* Al2 Ge1 Ni5 (space group C2/m), copper replacing aluminum (Cu_Al), 1 in every 8 substituted: PET-OMat-S (machine-learned potential) substitutional energy 0.67 eV
* C2 Ge3 Si7 (space group Cm), sulfur replacing carbon (S_C) (next to 2 Ge and 2 Si), 1 in every 6 substituted: PET-OMat-S (machine-learned potential) substitutional energy -0.27 eV
* Ag1 In5 (space group I4/mcm), cadmium replacing indium (Cd_In) (9-fold site), 1 in every 20 substituted: DFT-HSE06 substitutional energy -0.09 eV
* chalcopyrite AgInSe2 (space group I-42d), W substituting for In, 1 in 8: PET-OMat-S+D3(BJ) (machine-learned potential) substitutional energy 3.01 eV
* β-MoGe2 (space group I4/mmm), aluminum replacing germanium (Al_Ge), 1 in every 18 substituted: DFT-PBEsol substitutional energy -0.33 eV
* As1 Ga2 In3 P4 (space group I-4m2), zinc replacing indium (Zn_In) (next to 2 As and 2 P), 1 in every 9 substituted: MACE-MPA-0 (machine-learned potential) substitutional energy -0.12 eV
* fergusonite LuNbO4 (space group C2/c), Bi substituting for Nb, 1 in 4: DFT-PBEsol substitutional energy 7.05 eV
* Al3 As2 Ga1 Sb2 (space group P3m1), cadmium replacing gallium (Cd_Ga), 1 in every 4 substituted: MACE-MPA-0 (machine-learned potential) substitutional energy 0.36 eV